Computed values

Formula  Symmetry  System  Method  Result
WMoS4  -  sheet, +3% uniaxial strain in its plane, at right angles to a shortest lattice vector, other dimensions held  DFT (PBEsol)  strain-induced change in total energy 10.61 meV per atom; uniaxial stress (tension positive) 4.004 N/m
Si5Ge3  P-43m  -  SevenNet-0 (machine-learned potential)  Voigt–Reuss–Hill shear modulus 35.93 GPa; Hill Young's modulus E_H 93.51 GPa; single-crystal elastic constant C11 119.9 GPa; single-crystal elastic constant C12 57.69 GPa; single-crystal elastic constant C44 39.57 GPa; polycrystalline Poisson's ratio ν (Hill average) 0.301